Computed values

monoclinic K$_3$SSe$_3$Ta (space group Cm) | N12 | V/N 32.6 Å³/atom
tetragonal AgBaGaMg$_2$ (space group I4mm) | r2SCAN+D3(BJ)-ATM | V/N 25.8 Å³/atom
rhombohedral CaGa$_2$O$_7$Sb$_2$ (space group R32) | DFT-PBEsol | V/N 15.7 Å³/atom
tetragonal AlNiSc$_2$ (space group P4/mmm) | hybrid DFT (HSE06) | V/N 17.6 Å³/atom
rhombohedral Al$_3$As$_8$In$_5$ (space group R3m) | HSEsol+SOC | V/N 25.6 Å³/atom
trigonal AgAuBa$_2$ (space group P3m1) | DFT-PBEsol | V/N 41.1 Å³/atom
orthorhombic Ca$_2$PbSb$_2$ (space group Immm) | optB86b-vdW | V/N 29.9 Å³/atom
rhombohedral AgCo$_3$NbNi (space group R3m), +0.75% biaxial strain in the (0001) plane | DFT-PBEsol | V/N 12.3 Å³/atom